Calculated properties

Calculations on Mo segregated to the coincidence interface between Rh(111) and TiN(001) (on the most open Rh position, 1 solute per 1.00 nm², 16:11 surface-cell ratio, 4.3° in-plane rotation, TiN under 2.4% and -0.8% strain) with r²SCAN (remark: not checked against measurements; an idealized interface, with no sites tried inside the TiN) yield an impurity segregation energy with respect to the substitutional position in bulk Rh (negative = attractive) of -0.05 eV.
With r²SCAN, we obtain for Cr-doped Rh Σ5 (310)[001] symmetric tilt grain boundary (fcc) (solute swapped for a Rh atom 2.9 Å from the plane of the boundary, one per 0.91 nm² of boundary area) (remark: this method missed its lab check) an impurity segregation energy with respect to the substitutional position in bulk Rh (negative = attractive) of 0.05 eV.
With r²SCAN, we obtain for P at the coincidence interface of Rh(111) with O-terminated α-quartz SiO2(0001) (one solute atom per 0.81 nm², matched at 13:4 surface cells, rotated by 13.9°, SiO2 strained by -1.5% and -1.5%) (remark: not checked against measurements; an idealized interface, with no sites tried inside the SiO2; a lower, rearranged form isn't counted; may depend strongly on the coverage) a segregation energy at the most stable site, relative to a substitutional site in bulk Rh (negative = favorable segregation) of -1.74 eV.
With RPBE+D4, we obtain for titanium at the coincidence interface joining Rh(111) to a graphene bilayer (one solute per 0.81 nm² of interface, 13:16 surface-cell match, rotation angle 13.9°, graphene under -1.6% and -1.6% in-plane strain) (remark: not checked against measurements; an idealized interface, with no sites tried inside the graphene; its dispersion energy is unsure; its electronic state is unsure) a segregation energy at the most stable site, relative to a substitutional site in bulk Rh (negative = favorable segregation) of -0.50 eV.